CHGNet 0.3.0 (machine-learned potential) run on MoTiSr2O6 (space group #123) finished: VRH shear modulus G = 50.23 GPa, VRH Young's modulus = 135.0 GPa, C11 = 228.5 GPa, C12 = 113.8 GPa, C13 = 99.63 GPa, C33 = 213.7 GPa
GGA-PBEsol run on HfZrNb2N4 (space group P2/m), +1.6% biaxial strain in the (001) plane finished: V/N = 11.2 Å³ per atom